Simulation summary

MFM capacitor at V = 0 (film: Pca21 Hf0.5Zr0.5O2 (001), both electrodes: Mo (110)), 8 cation planes thick, ordered alloy, bcc Mo strained to fit the film, abrupt single-domain model, polarization counted from cubic fluorite, with Sr in place of all the outermost cations and 1 O removed for each outermost cation at its top interface, polarized toward the top interface, at the interface that the polarization points away from
functional: r2SCAN+rVV10
remark: not checked against measurements; the film became distorted at an interface
density of atomic contacts across the interface between film-side O and electrode-side Mo: 18.9 per nm²
length of the shortest contact between oxygen in the film and molybdenum in the electrode: 2.06 Å
interatomic distance averaged over O(film)···Mo(electrode) contacts: 2.18 Å
density of atomic contacts across the interface between film-side Hf and electrode-side Mo: 12.6 per nm²
length of the shortest contact between hafnium in the film and molybdenum in the electrode: 2.96 Å
interatomic distance averaged over Hf(film)···Mo(electrode) contacts: 3.44 Å